Within DFT (PBEsol), hexagonal In2Ir3Sr (space group P6/mmm) is found to have a formation energy of -0.13 eV per atom.
Within MACE-MPA-0 (machine-learned potential), orthorhombic Ti2PbCaO6 (space group Amm2) is found to have a formation energy of -2.86 eV per atom.
Ba3LaAg4 (space group P4/mmm) was studied in PET-OMat-S (machine-learned potential), where its formation energy equals -0.24 eV per atom.
tetragonal MnNaCs2ClF5 (space group I4mm) was studied in DFT (PBEsol), where its formation energy equals -2.48 eV per atom.
monoclinic NiPd2IrSi4 (space group Pm) was studied in r2SCAN+rVV10 (remark: doubtful: it includes the strain energy of another functional's geometry), where its formation energy equals -0.57 eV per atom.
Within r2SCAN+D4+SOC, monoclinic Ga3Al3Ag8 (space group Pm) (Pm atomic arrangement with 67% mixed pairs) (remark: doubtful: it includes the strain energy of another functional's geometry) is found to have a formation energy of 0.00 eV per atom.
Ba7Sb3N2 (space group I4/mmm) was studied in DFT (PBEsol), where its formation energy equals -0.91 eV per atom.
Within AM05, orthorhombic ZnNiAs (space group Pmn2_1) (remark: doubtful: it includes the strain energy of another functional's geometry) is found to have a formation energy of -0.13 eV per atom.
monoclinic Cu2AgPt (space group P2/m) was studied in DFT (PBEsol), where its formation energy equals 0.00 eV per atom.
rhombohedral CsTl4H5 (space group R-3m) was studied in DFT-LDA (remark: doubtful: it includes the strain energy of another functional's geometry), where its formation energy equals 0.16 eV per atom.
tetragonal GaSc5Te4 (space group I4/m) was studied in DFT (r2SCAN), where its formation energy equals -1.21 eV per atom.
Within rVV10, trigonal VNb3S6Se2 (space group P3m1) is found to have a formation energy of -1.02 eV per atom.